First-principles data

Q: What does TASK give for V_O near the a-Al2O3/a-In3GaZn2O8 interface (5.2 Å into the amorphous Al2O3 from interface 2, at a site bonded to 3 Al) (remark: one site in one model; shallow levels aren't counted; the defect moves or rebonds away from this site; a lower structure may be missing)?
A: The only stable charge state within the gap of amorphous In3GaZn2O8 is 2 e.